Simulation summary

We ran HSE06 on substitutional Ru on the Al site in AlN (aluminum nitride) (charge -1, spin 1, about C3v symmetry, nucleus: N with 4 Al at 1.86 to 1.89 Å, 4.8 Å from the atom with the most spin, mean of 6 alike) (remark: the ground state is unsure) and found that its isotropic ¹⁴N hyperfine coupling a is 1.18 MHz, its axial ¹⁴N hyperfine coupling b (A∥ = a + 2b) is 0.19 MHz, its quadrupole coupling eQVzz/h of ¹⁴N is -0.42 MHz, its field-gradient asymmetry η is 0.05, its net spin on the atom (in its Voronoi cell) is 0.006 electrons and its net s spin on the atom (in its PAW sphere) is 0.001 electrons.
When substitutional N on the O site neighboring substitutional Ti on the In site in bixbyite indium oxide (charge +3, spin 1/2, on the In site with 6 O at a mean 2.19 Å, about C1 symmetry, nucleus: N with 1 O at 1.34 Å, 1 Ti at 1.97 Å and 1 In at 2.52 Å, part of the defect and with the most spin) is calculated with HSE06, the isotropic ¹⁴N hyperfine coupling a is 22.1 MHz, the axial ¹⁴N hyperfine coupling b (A∥ = a + 2b) is 32.4 MHz, the quadrupole coupling eQVzz/h of ¹⁴N is -5.43 MHz, the field-gradient asymmetry η is 0.56, the net spin on the atom (in its Voronoi cell) is 0.650 electrons and the net s spin on the atom (in its PAW sphere) is 0.016 electrons.
When Nb on Ga's site in wurtzite GaN (P63mc) (charge +1, spin 1/2, about C1 symmetry, nucleus: N with 3 Ga at 1.97 to 1.98 Å and 1 Nb at 2.05 Å, 2.05 Å from the atom with the most spin) is calculated with HSE06, the isotropic ¹⁴N hyperfine coupling a is -3.23 MHz, the axial ¹⁴N hyperfine coupling b (A∥ = a + 2b) is 1.80 MHz, the quadrupole coupling eQVzz/h of ¹⁴N is -0.97 MHz, the field-gradient asymmetry η is 0.75, the net spin on the atom (in its Voronoi cell) is 0.043 electrons and the net s spin on the atom (in its PAW sphere) is -0.001 electrons.
We ran PBEsol on HSE06 geometries on substitutional Mn on the B site in BN (boron nitride) (F-43m) (charge 0, spin 2, about D2d symmetry, nucleus: N with 3 B at 1.50 to 1.54 Å and 1 Mn at 1.81 Å, 1.81 Å from the atom with the most spin, mean of 4 alike) (remark: the ground state is unsure) and found that its isotropic ¹⁴N hyperfine coupling a is -0.79 MHz, its axial ¹⁴N hyperfine coupling b (A∥ = a + 2b) is 0.91 MHz, its quadrupole coupling eQVzz/h of ¹⁴N is -1.41 MHz and its net spin on the atom (in its Voronoi cell) is 0.088 electrons.
When substitutional Ag on the Si site in beta-silicon nitride (P6₃/m) (charge +1, spin 2, about Cs symmetry, nucleus: N with 2 Si at 1.76 Å and 1 Ag at 2.03 Å, with the most spin) is calculated with DD-PBE0 on HSE06 geometries (remark: the ground state is unsure), the isotropic ¹⁴N hyperfine coupling a is 14.7 MHz, the axial ¹⁴N hyperfine coupling b (A∥ = a + 2b) is 7.16 MHz, the quadrupole coupling eQVzz/h of ¹⁴N is 3.02 MHz and the net spin on the atom (in its Voronoi cell) is 0.930 electrons.